Simulation summary

With rev-vdW-DF2, we obtain for an ordered monolayer of the carboxylic acid C19H38O2 (R-COOH → RCOO* + ½ H2, R = octadecyl) on unfunctionalized RuAl(110) (5.32 molecules per square nanometre, with 2 in the computational cell) (remark: r2SCAN+rVV10's magnetism here may be an artefact) a number of gauche defects in the chains of 0 per cell, an average number of bonds formed with the substrate of 2 per molecule, a mean molecule–substrate oxygen–aluminum bond distance of 1.89 Å and a mean molecule–substrate oxygen–ruthenium bond distance of 2.14 Å.
With rev-vdW-DF2, we obtain for an ordered monolayer of the carboxylic acid C19H38O2 (R-COOH → RCOO* + H*, R = octadecyl, H* on a surface anion) on unfunctionalized RuO2(110) (3.4 molecules per square nanometre, with 2 in the computational cell) (remark: r2SCAN+rVV10's magnetism here may be an artefact; without spin, though the layer may be magnetic) a number of gauche defects in the chains of 0 per cell, an average number of bonds formed with the substrate of 1.5 per molecule and a mean molecule–substrate oxygen–ruthenium bond distance of 2.09 Å.
With rev-vdW-DF2, we obtain for an ordered monolayer of the carboxylic acid C12H24O3 (R-COOH → RCOO* + ½ H2, R = 11-hydroxyundecyl) on clean Co(0001) single-crystal surface (3.81 molecules per square nanometre, with 1 in the computational cell) a number of gauche defects in the chains of 0 per cell, an average number of bonds formed with the substrate of 2 per molecule and a mean molecule–substrate oxygen–cobalt bond distance of 1.97 Å.
With rev-vdW-DF2, we obtain for an ordered monolayer of the carboxylic acid C13H26O2 (R-COOH → RCOO* + ½ H2, R = dodecyl) on clean Ni(111) single-crystal surface (5.5 molecules per square nanometre, with 2 in the computational cell) a number of gauche defects in the chains of 0 per cell, an average number of bonds formed with the substrate of 2 per molecule and a mean molecule–substrate oxygen–nickel bond distance of 1.94 Å.